At the r2SCAN+rVV10 level, an N atom (bonded to 2 C and Ta, and to Mo of the surface; one of 2 alike) of intact adsorbed Ta(NtBu)(NEt2)3 on clean (110) surface of molybdenum (surface concentration Γ = 0.65 nm⁻²) shows a shortest bond length N-C of 1.47 Å, a longest bond length N-C of 1.48 Å, a bond length N-Ta of 2.33 Å, a bond length N-Mo (to the surface) of 2.21 Å and a height above the adsorbate-free surface's top heavy atom of 2.4 Å.